Computed values

Calculations on CuAu2GeP2 (Pc, monoclinic) with r²SCAN+rVV10 yield a density of 9.02 g/cm³, an energy above competing phases of 56 meV/atom, a cohesive energy of 3.90 eV/atom and a states at Fermi level of 0.21 per eV per atom. Calculations on Al5B3 (P21/m) (no spin) with r²SCAN yield a density of 2.67 g/cm³, a cohesive energy of 4.59 eV/atom and a states at Fermi level of 0.014 per eV per atom. With r²SCAN+rVV10, we obtain for CdIn2SnAs4 (I-4, tetragonal) a density of 5.63 g/cm³, an energy above competing phases of 7 meV/atom, a cohesive energy of 3.06 eV/atom and a states at Fermi level of 0.00 per eV per atom. With r²SCAN, we obtain for MnCr5N3 (Cm, monoclinic) (no spin) a density of 7.02 g/cm³, a cohesive energy of 4.09 eV/atom and a states at Fermi level of 1.017 per eV per atom. With r²SCAN, we obtain for CoTi7N8 (Fm-3m, cubic) a density of 5.56 g/cm³, an energy above competing phases of 42 meV/atom, a cohesive energy of 6.44 eV/atom and a states at Fermi level of 0.37 per eV per atom. Calculations on ZnGa2SnN4 (Pmn2_1, orthorhombic) with r²SCAN yield a density of 6.37 g/cm³, an energy above competing phases of 10 meV/atom and a cohesive energy of 4.06 eV/atom. Calculations on CuGa2VN4 (I-42m, tetragonal) with r²SCAN yield a density of 5.76 g/cm³, an energy above competing phases of 152 meV/atom and a cohesive energy of 4.69 eV/atom. With r²SCAN, we obtain for NaMgHf3N5 (Cm, monoclinic) a density of 9.25 g/cm³, an energy above competing phases of 33 meV/atom and a cohesive energy of 6.22 eV/atom. Calculations on CaMgRh2O5 (Pmc2_1, orthorhombic) with r²SCAN yield a density of 6.07 g/cm³, an energy above competing phases of 41 meV/atom and a cohesive energy of 5.12 eV/atom. Calculations on In7Si2 (C2/m, monoclinic) with r²SCAN yield a density of 6.15 g/cm³, a cohesive energy of 2.88 eV/atom and a states at Fermi level of 0.30 per eV per atom. With r²SCAN, we obtain for Ag2PdAl (Pmma) a density of 9.17 g/cm³, an energy above competing phases of 39 meV/atom, a cohesive energy of 3.78 eV/atom and a states at Fermi level of 0.31 per eV per atom. With r²SCAN, we obtain for PrCoIn2 (Cmmm, orthorhombic) a density of 7.46 g/cm³, an energy above competing phases of 169 meV/atom and a states at Fermi level of 0.57 per eV per atom. With r²SCAN, we obtain for Ti24W32C39 (R-3m, rhombohedral) a density of 11.59 g/cm³, an energy above competing phases of 12 meV/atom, a cohesive energy of 7.56 eV/atom and a states at Fermi level of 0.28 per eV per atom. Calculations on cubic perovskite SrGeO3 with r²SCAN yield a density of 6.26 g/cm³ and a cohesive energy of 5.25 eV/atom. In experiments on SrGeO3 (triclinic, P-1), the density is 4.47 g/cm³ (direct density measurement). With r²SCAN+rVV10, we obtain for BiFeO3 (Cc, monoclinic) a density of 7.52 g/cm³ and a cohesive energy of 4.65 eV/atom. In experiments on BiFeO3 (R3c), the density is 8.4 g/cm³. With r²SCAN, we obtain for MgNb (Cmme, orthorhombic) a density of 4.93 g/cm³, an energy above competing phases of 53 meV/atom, a cohesive energy of 4.02 eV/atom and a states at Fermi level of 0.76 per eV per atom.